{"formula": "SiSn", "sg": "F-43m", "xc": "DFT (r2SCAN)", "volume [Å³ per atom]": 27.2}
{"formula": "ScCo4Si", "sg": "P-6m2", "case": "-1.2% biaxial strain in the (0001) plane", "xc": "DFT (PBE)", "volume [Å³ per atom]": 12.9}
{"formula": "Y2ZrO5", "sg": "C2/c", "case": "+1.5% biaxial strain in the (001) plane", "xc": "MACE-MPA-0+D3(BJ) (machine-learned potential)", "volume [Å³ per atom]": 14.7}
{"formula": "Al₄HgMgO₈", "sg": "F-43m", "xc": "MACE-MPA-0 (machine-learned potential)", "volume [Å³ per atom]": 10.6}
{"formula": "Au₁₀SrBa", "sg": "P6/mmm", "case": "[0001] axis strained uniaxially by +1.6%", "xc": "DFT (PBEsol)", "volume [Å³ per atom]": 21.1}
{"formula": "Co₂HoAs₂", "sg": "P4/nmm", "xc": "DFT (PBE)", "volume [Å³ per atom]": 15.6}
{"formula": "CaPb2V2O7", "sg": "Cmc21", "xc": "PBE+U", "volume [Å³ per atom]": 13.8}
{"formula": "CoFePt3Ni3", "sg": "P-4m2", "xc": "MACE-MPA-0 (machine-learned potential)", "volume [Å³ per atom]": 13.1}